DFT results

crystal  symmetry  method  energy of formation [eV per atom]
K2Mn4S5  C2/m  r²SCAN  -1.24